| Crystal | Symmetry | Case | Method | Remark | Result |
|---|---|---|---|---|---|
| InGaAl2P4 | R3m | -3% biaxial strain in the (0001) plane | r2SCAN+D4 | - | calculated smallest direct gap 1.915 eV |
| O₅TiW | I4mm | - | GGA-PBEsol | doubtful | effective mass of electrons 0.35 m_0 |
| PtSe₂ | - | 2D sheet, uniaxial ΔL/L0 = -2.4% along the in-plane direction orthogonal to a shortest lattice vector | GGA-PBE | - | valence band maximum below the vacuum level 5.5 eV |
| O₄SiTi | Fmmm | at 6 gigapascals | GGA-PBE | doubtful | atomic volume 20 Å3/atom |